Calculated properties

formula & case & functional & remark & core-level C 1s binding-energy shift (relative to C bonded to H and 2 C in gaseous benzaldehyde, 1.39 and 1.39 Å from its heavy neighbours) [eV] \\
\hline
dehydrated a-SiO2 surface carrying free OH groups (1.4 per nm²) alongside strained, exposed Si atoms & C atom (in C7H6O; bonded to H and 2 C; one of 5 alike) of reacted benzaldehyde (inserted into a surface Si-O bond), adsorbate coverage of 0.69 per nm² & HSE06 ΔSCF on r²SCAN+rVV10 geometries & not checked against measurements; one small patch, and a learned potential made the glass; the surface is metastable, as it has a lower form; other products may be lower & -0.99 \\